Computed values

formula	space group	case	method	remark	result
TaNbMo10	C2/m	-	r2SCAN	-	mass per unit volume 10.68 g/cc; mean NN distance 2.735 Å; lattice parameter a 8.978 Å; lattice constant b 8.971 Å; length of lattice vector c 5.258 Å; lattice parameter β (conventional cell) 115.1 deg
Cd4S3Se	Cm	-	r2SCAN	-	mass per unit volume 4.944 g/cc; mean NN distance 2.559 Å; lattice parameter a 15.51 Å; lattice constant b 4.208 Å; length of lattice vector c 7.284 Å; lattice parameter β (conventional cell) 118.0 deg
Ru2AlSi	Fm-3m	-	r²SCAN+rVV10	-	density of states within about 0.2 eV of the Fermi energy 0.388 states/eV per atom; mean Fermi velocity ⟨vF⟩ 6.706 10⁵ m/s
TaW4 intermetallic	R-3m	+2% biaxial strain in the (11-20) plane	OFR2	-	density of states within about 0.2 eV of the Fermi energy 0.385 states/eV per atom; elastic strain energy 17.55 meV atom⁻¹; mean in-plane stress σ∥ (positive = tensile) 8.865 GPa
B7N6As	R3m	-	PET-OMat-S (machine-learned potential)	doubtful: the cell is unstable against strain in DFT	VRH shear modulus G 80.66 GPa; Young's modulus E in the Hill approximation 202.8 GPa; stiffness matrix element C11 652.1 GPa; stiffness matrix element C12 139.7 GPa; stiffness matrix element C13 3.16 GPa; stiffness matrix element C33 112.8 GPa
Mg2CoSn intermetallic	P63/mmc	-	SevenNet-0 (machine-learned potential)	without LO-TO splitting	highest phonon wavenumber at q = 0 (without LO–TO splitting) 287 cm^-1
Si2CGe	Fmm2	-2.4% uniaxial strain along [001]	LDA	-	density of states within about 0.2 eV of the Fermi energy 0.051 states/eV per atom; elastic strain energy 4.912 meV atom⁻¹; applied uniaxial stress (σ > 0 for tension) -4.017 GPa
AlInN2	Pmn21	-	r2SCAN	-	polycrystalline transverse sound velocity 3.971 km s⁻¹; Debye temperature from elastic constants 563.9 K